Computed values

r²SCAN predicts that Y2Rh3PdGe4 in P-4m2, #115 has an electrons per atom (filled shells, Ge 4s) of 1.3, a band centre from the Fermi level (filled shells, Ge 4s) of -9.37 eV, an electrons per atom (filled shells, Ge 4p) of 2.8 and a band centre from the Fermi level (filled shells, Ge 4p) of -3.65 eV.

r²SCAN predicts that La2FeSi2 in C2/m, #12 has an electrons per atom (filled shells, Si 3p) of 3.0 and a band centre from the Fermi level (filled shells, Si 3p) of -2.40 eV.

r2SCAN+rVV10 gives Sb4Te2S in R-3m an electrons per atom (filled shells, Sb 5s) of 1.9, a band centre from the Fermi level (filled shells, Sb 5s) of -9.34 eV, an electrons per atom (filled shells, Sb 5p) of 2.9, a band centre from the Fermi level (filled shells, Sb 5p) of -3.87 eV, an electrons per atom (filled shells, Te 5s) of 1.9 and a band centre from the Fermi level (filled shells, Te 5s) of -11.82 eV.

r²SCAN predicts that Ca4Tl3Sn in P4/mmm has an electrons per atom (filled shells, Tl 6s) of 1.7, a band centre from the Fermi level (filled shells, Tl 6s) of -6.64 eV, an electrons per atom (filled shells, Tl 6p) of 2.6, a band centre from the Fermi level (filled shells, Tl 6p) of -1.55 eV, an electrons per atom (filled shells, Sn 5s) of 1.7 and a band centre from the Fermi level (filled shells, Sn 5s) of -7.28 eV.

r²SCAN gives BaAg2GeF8 in P2/m, #10 an electrons per atom (filled shells, Ge 4p) of 0.7, a band centre from the valence band top (filled shells, Ge 4p) of -6.60 eV, an electrons per atom (filled shells, F 2p) of 5.7 and a band centre from the valence band top (filled shells, F 2p) of -4.20 eV.

r²SCAN predicts that Hf5AgSn3 in P63/mcm, #193 has an electrons per atom (filled shells, Hf 5d) of 3.2, a band centre from the Fermi level (filled shells, Hf 5d) of -1.97 eV, an electrons per atom (filled shells, Ag 4d) of 9.7, a band centre from the Fermi level (filled shells, Ag 4d) of -5.62 eV, an electrons per atom (filled shells, Sn 5s) of 1.3 and a band centre from the Fermi level (filled shells, Sn 5s) of -8.13 eV.

r²SCAN predicts that Ce2ThO6 in Immm, #71 has an electrons per atom (filled shells, Ce 5d) of 1.3, a band centre from the valence band top (filled shells, Ce 5d) of -2.52 eV, an electrons per atom (filled shells, Ce 4f) of 0.9, a band centre from the valence band top (filled shells, Ce 4f) of -1.03 eV, an electrons per atom (filled shells, Th 6d) of 1.3 and a band centre from the valence band top (filled shells, Th 6d) of -2.58 eV.

r2SCAN+U predicts that TlNi2IrO6 in R3, #146 has an electrons per atom (filled shells, Ir 5d) of 6.4, a band centre from the Fermi level (filled shells, Ir 5d) of -4.35 eV, an electrons per atom (filled shells, O 2p) of 5.0 and a band centre from the Fermi level (filled shells, O 2p) of -4.15 eV.

r2SCAN+U gives MnCr2TeO8 in Cmmm, #65 an electrons per atom (filled shells, Mn 3d) of 4.8, a band centre from the valence band top (filled shells, Mn 3d) of -5.06 eV, an electrons per atom (filled shells, Cr 3d) of 4.0, a band centre from the valence band top (filled shells, Cr 3d) of -2.63 eV, an electrons per atom (filled shells, Te 5s) of 0.7 and a band centre from the valence band top (filled shells, Te 5s) of -11.24 eV.

r²SCAN gives HfMnAl in Amm2 an electrons per atom (filled shells, Hf 5d) of 3.1, a band centre from the Fermi level (filled shells, Hf 5d) of -1.88 eV, an electrons per atom (filled shells, Mn 3d) of 5.7, a band centre from the Fermi level (filled shells, Mn 3d) of -2.69 eV, an electrons per atom (filled shells, Al 3p) of 2.5 and a band centre from the Fermi level (filled shells, Al 3p) of -3.22 eV.

r²SCAN predicts that scandium(III) phosphate in Cmcm, #63 has an electrons per atom (filled shells, Sc 3d) of 1.1, a band centre from the valence band top (filled shells, Sc 3d) of -3.46 eV, an electrons per atom (filled shells, P 3p) of 1.0, a band centre from the valence band top (filled shells, P 3p) of -5.11 eV, an electrons per atom (filled shells, O 2p) of 5.0 and a band centre from the valence band top (filled shells, O 2p) of -2.82 eV.

r2SCAN+rVV10 gives K2UAs2Se6 in P-1, #2 an electrons per atom (filled shells, K 3p) of 6.0, a band centre from the valence band top (filled shells, K 3p) of -13.95 eV, an electrons per atom (filled shells, U 6d) of 2.3, an electrons per atom (filled shells, U 5f) of 2.9, a band centre from the valence band top (filled shells, U 5f) of -0.51 eV and an electrons per atom (filled shells, As 4s) of 1.9.

r²SCAN gives Ce3CuSiS7 in P63 an electrons per atom (filled shells, Ce 5d) of 1.7, an electrons per atom (filled shells, Ce 4f) of 1.2, a band centre from the valence band top (filled shells, Ce 4f) of -0.24 eV, an electrons per atom (filled shells, Cu 3d) of 9.7, a band centre from the valence band top (filled shells, Cu 3d) of -2.58 eV and an electrons per atom (filled shells, Si 3p) of 2.1.

r²SCAN predicts that ordered NiGe0.25Si0.75 in Pm, #6 has an electrons per atom (filled shells, Si 3p) of 2.9 and a band centre from the Fermi level (filled shells, Si 3p) of -4.64 eV.

r2SCAN+rVV10 gives C6H4Cl8N2P4 in P21/c an electrons per atom (filled shells, C 2p) of 2.8, a band centre from the valence band top (filled shells, C 2p) of -4.54 eV, an electrons per atom (filled shells, H 1s) of 0.7, a band centre from the valence band top (filled shells, H 1s) of -5.62 eV, an electrons per atom (filled shells, P 3p) of 2.1 and a band centre from the valence band top (filled shells, P 3p) of -3.84 eV.

r2SCAN+rVV10 gives C10H11N3O3 in Cc, #9 an electrons per atom (filled shells, C 2p) of 2.7, a band centre from the valence band top (filled shells, C 2p) of -5.14 eV, an electrons per atom (filled shells, H 1s) of 0.6, a band centre from the valence band top (filled shells, H 1s) of -6.18 eV, an electrons per atom (filled shells, O 2p) of 4.6 and a band centre from the valence band top (filled shells, O 2p) of -4.52 eV.